Simulation summary

Q: What does r²SCAN give for the 15 O atoms (those within 4 Å of the defect) at an O vacancy holding one H (charge +1; as H on metal; the missing O was bonded to 4 In; nearest metals In at 2.3 Å, In at 2.4 Å, In at 2.5 Å, In at 2.5 Å and In at 3.0 Å) in amorphous In2O3 (remark: not checked against measurements; a learned potential made the glass; without the cell's charged background, about 0.2 eV higher per unit of positive charge)?
A: The mean O 1s ΔBE (initial state, same atoms, defective minus defect-free) is 0.09 eV.

Q: What does RPBE on rescaled r²SCAN geometries give for a free-standing 0.44 nm thick (100) film of OsSi (No. 221) (atomic layers: 3, termination: Si on both faces) (remark: this method missed its lab check on elements' work functions)?
A: The work function is 5.08 eV.